Calculated properties

C2F⁺ formation from gaseous C2HF⁺ by neutral loss of H, parent molecule: fluoroacetylene
functional: ωB97M-V//ωB97X-D3(BJ)
remark: not checked against measurements
fragmentation energy at 0 K: 5.70 eV

monoclinic HfO2 (P21/c, monoclinic), palladium at the hafnium position, spin magnetic moments of 2 and 1 μB in charge states +2 and +1, respectively
functional: HSE
remark: such energies were too low in their lab check
vertical transition energy for radiative electron capture, initial charge state +2: 4.54 eV

amorphous In-Ga-Zn-O (In:Ga:Zn = 5:1:3), In atom (with a share of the trapped electrons; neighbours O at 2.08, 2.22, 2.28 and 2.59 Å; nearest metal In at 2.84 Å; 2.0 Å from the defect) at an O vacancy (charge 0; the missing O was bonded to 3 In and 1 Ga; nearest metals In at 2.0 Å, In at 2.1 Å, In at 2.3 Å, Ga at 2.6 Å and In at 3.5 Å)
functional: LAK ΔSCF on r2SCAN geometries
remark: not checked against measurements; a learned potential made the glass; it may ionize in a larger cell
In 3d core-level binding energy shift relative to the In average in the defect-free film: -0.40 eV

two H trapped at one O vacancy in amorphous In–Zn–O with an In:Zn cation ratio of 1:1
functional: HSE06 (relaxed in HSE06)
remark: a learned potential made the glass; not checked against measurements; a larger cell would probably lower r2SCAN's barrier at most sites
standard deviation across sites of the lowest single-step barrier for H2 formation from two metal-bound H atoms in charge state 0: 0.10 eV
std. dev. over sites of the min. single-hop barrier height, 2 H on metals → H on metal + OH, q = 0: 0.62 eV

free-standing (110) slab of tetragonal (P42/nmc) ZrO2 with 8 cation layers, 2 adsorbed H2O per face per 26 Å² surface unit cell, indices based on a 3.6 × 3.6 × 5.2 Å unit cell
functional: one-shot HSE06 on r2SCAN+rVV10 orbitals and geometries
remark: not checked against measurements; sensitive to the arrangement of H; the k-mesh can miss a band edge
IP (average of both sides): 6.75 eV
mean of the top- and bottom-surface EAs: 0.90 eV
computed band gap (counting any surface states): 5.85 eV

gaseous NsBu2, name: di-sec-butylaminyl radical
functional: ωB97M-V//ωB97X-D3(BJ)
remark: not checked against measurements
IP_vert: 8.53 eV
adiabatic IP (cation undergoes rearrangement): 4.50 eV
VEA: 0.54 eV
vertical detachment energy of the anion: 0.93 eV

4H-SiC (P63mc), S on Si's site, 4H polytype, charge 0, on the Si site with 4 C at 1.88 to 1.89 Å, atom: S with 3 C at 1.80 to 1.81 Å, part of the defect
functional: HSE06 ΔSCF on r2SCAN geometries
remark: such values missed their lab check, which had only other elements
S 2p binding energy minus that of sulfur substituting for carbon in charge state +2: -0.09 eV

C vacancy with 3 N in place of 3 Si beside it near the interface of SiO2 on the polar faces of 4H-SiC, 3.8 Å from the SiO2/4H-SiC(0001) Si-face interface (interface 1), on the 4H-SiC side
functional: HSE
remark: one site in one model
spin-only total magnetic moment of the supercell, charge state -2: 1 μ_B
max. Hirshfeld spin per atom (C, q = -2): 0.60 μ_B

gaseous [BH2F]2
functional: PBE0-D3(BJ)
μ: 1.63 D
energy of the highest-lying occupied molecular orbital: -9.83 eV
computed ε_LUMO − ε_HOMO: 9.41 eV
ZPE: 137.5 kJ/mol
molar entropy under standard conditions of pressure, 298 K: 281 J/(mol K)
harmonic IR peak position of the most intense band: 1679 1/cm

α-Al2O3 (R-3c, rhombohedral), nitrogen at the oxygen position adjacent to nitrogen at the oxygen position, charge +1, spin 1/2, about C1 symmetry, nucleus: O with 4 Al at 1.83 to 2.03 Å, 2.87 Å from the atom with the most spin
functional: DD-PBE0 on HSE06 geometries
isotropic part of the ¹⁷O hyperfine tensor: -6.37 MHz
¹⁷O anisotropic hfi parameter (A∥ − a)/2: -2.91 MHz
¹⁷O NQCC: 2.27 MHz
integrated spin magnetization in the atom's Voronoi volume: 0.016 electrons

wurtzite AlN(0001) capacitor with short-circuited Ag(110) electrodes, 8 cation planes thick, fcc Ag strained to fit the film, abrupt single-domain model, at the interface that the polarization points toward
functional: r2SCAN+rVV10
remark: not checked against measurements; the electrode is strained by up to 7.0%; an electrode reconstructed
vertical distance between the outermost film cations and the electrode's surface plane: 2.38 angstrom
vertical buckling in the electrode's terminating layer at the interface: 0.12 angstrom
net charge of the nearer electrode half by Bader partitioning, normalised to interface area: -4.64 e/nm²
mean Bader charge on the outermost nitrogen atoms of the film: -2.39 e
largest outward offset of the film's N from its terminal cation layer: -0.59 angstrom

single Ir vacancy on Si-terminated IrSi(011) (MnP type), most stable termination, unreconstructed
functional: r²SCAN
remark: this method missed its lab check on pure metals' adatoms; the perfect crystal would probably distort at 0 K; a lower path may exist; the crystal distorts easily, so it may depend on the cell
hopping barrier along [100]: 2.10 eV
energy barrier to migration at right angles to [100]: 2.73 eV

aqueous-phase [NiCl2(H2O)4]+, octahedral coordination, spin doublet
functional: ωB97M-V/SMD//B3LYP-D4 with no outer waters
remark: spin-contaminated
WBO(Ni–Cl): 0.22
Ni–O(water) Wiberg bond order: 0.17

gaseous MgEt(OH), name: ethyl(hydroxo)magnesium
functional: ωB97X-D3(BJ)
energy of zero-point vibrations: 2.069 eV

SiClF/δ-Ni2Si(100) (Ni-terminated, axes b < a < c)
functional: rev-vdW-DF2
remark: this method missed its lab check
formation energy relative to HF(g), SiH4(g), HCl(g) and H2(g): -3.20 eV

β-phase Si3N4 (0001) surface functionalized with NH2 at 6.0 groups/nm² and NH at 6.0 groups/nm², etch step (*N)2(*NH)SiBr + HF(g) → (*N)2SiBrF···*NH2 (HF adding across the Si-N back bond (to *NH)), computational cell spanning 1.50 nm² in the surface plane
functional: RPBE//r2SCAN+rVV10
remark: r2SCAN+rVV10 missed its lab check on barriers; a higher saddle may lie on the way
reaction barrier measured from the adsorbed initial state: 1.70 eV
TS energy relative to isolated reactants: 1.37 eV

*SiH2Cl → *SiHCl + *H over Mo(111)
functional: r2SCAN+rVV10//rev-vdW-DF2
remark: the same calculation in rev-vdW-DF2 missed its lab check; only an estimate, as no saddle converged; a reactant or product has no intact minimum; further bonds break past the saddle
forward activation barrier from the adsorbed reactant: 0.25 eV

adsorbed BH2 on Co(0001)
functional: rev-vdW-DF2
net QTAIM charge on the adsorbate: -0.22 e
adsorption-induced work function change at a coverage of one adsorbate per 0.85 nm²: -0.03 eV
highest adsorbate normal-mode frequency (harmonic approximation): 2523 1/cm

perovskite polymorph of BaZrO3, (001) film at +1% biaxial strain, space group Fmmm, pseudocubic axes a ≤ b
functional: DFT-LDA
remark: the same calculation in PBEsol on the r2SCAN+rVV10 structure missed its lab check; its symmetry isn't settled
ε∞ along a: 4.97
ion-clamped dielectric constant along b: 4.90
optical-frequency dielectric constant for E ∥ c: 4.92

P replacing Al at the Σ9 (221) symmetric tilt boundary about [1-10] in CsCl-type RuAl, Al-site substitution at the loosest site, GB area per solute 0.80 nm²
functional: r²SCAN
remark: not checked against measurements
bulk-to-segregation-site energy difference for the solute, substitutional in bulk RuAl as reference (negative = exothermic segregation): 0.42 eV

acid ionization of [Rh(H2O)6]³⁺ in water to H⁺ and the conjugate base [Rh(OH)(H2O)5]²⁺
functional: PBE0-D3(BJ)/SMD//B3LYP-D4 with no outer waters and a literature proton hydration energy
remark: the same calculation in ωB97M-V/SMD missed its lab check; the method's mean absolute error on like measurements is 4.1 log units
pK_a at 25 °C: -3.1

clean W(110) vs. amorphous SiO2 with 4.1 OH/nm², initial uptake of dicarbonyl(cyclopentadienyl)cobalt with no inhibitor, partial pressure of the precursor: 10 Pa
functional: transition-state theory on rev-vdW-DF2//r2SCAN+rVV10 (no better than guessing on published processes)
remark: this method missed its lab check on sticking probabilities; first steps on ideal surfaces, not a film's selectivity; one patch of a glass that a learned potential made; the slab has a lower form; this approach missed its lab check on selectivity; uptake on SiO2 may be too low; uptake on W(110) may be too high
log10 of the uptake rate ratio of W(110) to SiO2 at 150 °C: 18.4
log10 of the uptake rate ratio of W(110) to SiO2 at 250 °C: 15.8
log10 of the uptake rate ratio of W(110) to SiO2 at 350 °C: 13.9

reaction NH3* → NH2* + H* on Ru(0001) precovered with 1.3 dmpd per nm², 1.59 nm² cell, dmpd: 2,4-dimethylpentadienyl
functional: harmonic transition-state theory on r2SCAN+rVV10//rev-vdW-DF2
remark: the same calculation in rev-vdW-DF2 missed its lab check on clean surfaces' barriers
log10 of the forward rate constant in s⁻¹ at 200 °C: 3.1
log10 of the forward rate constant in s⁻¹ at 300 °C: 4.8
log10 of the forward rate constant in s⁻¹ at 400 °C: 6.0
log10(k_rev/s⁻¹) at 300 °C, per site at unit coverages: 1.1

gas-phase EI fragmentation PtF2 + e⁻ → [PtF]⁺ + F + 2e⁻
functional: PBE0-D3(BJ)//ωB97X-D3(BJ)
remark: not checked against measurements; a ground state's spin is unsure
thermochemical threshold Eth(0 K): 14.36 eV